DFT results

monoclinic HfZrO<sub>4</sub>(001) [ferroelectric hafnia (100)]/Sb<sub>2</sub>TeSe<sub>2</sub>(0001) was studied in r2SCAN+rVV10, where its interface dipole equals 0.21 eV.